Crystal  Symmetry  System  Theory  Remark  Result  measured
amorphous gallium zinc oxide with an atomic Ga:Zn ratio of 1:1  -  Ga atom (bonded to 6 O; to 5 O without the defect; 3.49 Å from the defect) at an O vacancy (charge +2; the missing O was bonded to 1 Ga and 2 Zn; nearest metals Ga at 1.8 Å, Zn at 2.1 Å, Zn at 2.2 Å, Ga at 3.2 Å and Zn at 3.5 Å)  DFT-r2SCAN  not checked against measurements; a learned potential made the glass; without the cell's charged background, about 0.2 eV higher per unit of positive charge; with the core hole its sign may differ  initial-state gallium 1s core-electron binding energy minus its mean value in the film without defects -0.12 eV; defect-induced initial-state shift in the Ga 1s binding energy of the same atom 0.00 eV  -
gaseous LaCl3(OMe2)  -  name: trichloro(dimethyl ether)lanthanum  ωB97M-V//ωB97X-D3(BJ)  -  energy change of the cation on relaxation from the neutral geometry -1.20 eV  -
thermal ALD of Ru on Ru(10-15) from Ru(Me-amd)2(CO)2, then H2O  -  doses: 10 Pa for 2 s then 100 Pa for 10 s, with 5 s purges, Me-amd: N,N'-dimethylacetamidinate  a mean-field microkinetic model on rev-vdW-DF2 (worse than guessing on published processes)  this model missed its lab check; every site acts as a step edge in the model; the precursor already loosens a ligand as it lands; the model has no sink for the precursor's carbon, so any that stays limits growth; the precursor may go on decomposing, so the real window may end far lower; the film may be impure; by-products leave only because the model's crowding weakens their binding; near this end, growth that counts as self-limited may still rise with the dose  lowest deposition temperature within the ALD window, scanned from 50 to 400 °C 150 °C  -
bilayer of α-In2Se3 (fourfold side down) in AbBcA AcCbA stacking  -  registry given bottom first, anions in caps  DFT (LDA)  not checked against measurements; rough, as the gap is nearly or fully closed; a layer's own planes slip at some shifts, so it may keep its form only by symmetry  energy relative to AbBcA BaAcB stacking 93.00 meV per unit cell; vertical separation between the closest atomic planes of neighboring layers 3.729 Å; electrostatic potential of the top vacuum region relative to the bottom one -1978.7 mV  -
NiSi  Pnma  (010) surface, axes: 5.2 × 3.4 × 5.6 Å  rev-vdW-DF2  not checked against measurements  work function Φ 4.99 eV  NiSi (Pnma): work function 4.82 eV
the gas-phase dissociative electron attachment e⁻ + S(OH)(OiPr) → S(OiPr)⁻ + OH  -  -  ωB97M-V//ωB97X-D3(BJ)  not checked against measurements  thermodynamic threshold (T = 0 K) 1.48 eV  -
gaseous Ta(SH)3  -  name: tris(sulfanyl)tantalum  r2SCAN-D4//ωB97X-D3(BJ)  a ground state's spin is unsure; the neutral has a lower form  electronic energy of the triplet state with respect to the singlet state -0.08 eV  -
clean (111) facet of Cu2O  -  ordered monolayer of the phosphonic acid C11H25O3P (R-PO(OH)2 → RPO3H* + H*, R = undecyl, H* on a surface anion), surface density 3.23 molecules per nm², 1 in each cell  optB88-vdW on rev-vdW-DF2 geometries  this kind of calculation missed its lab check; such changes were mostly too negative; a non-stoichiometric surface may be more stable; includes a rearrangement of the surface  WF shift vs. uncoated substrate (flat-band vacuum-level step) -0.84 eV  -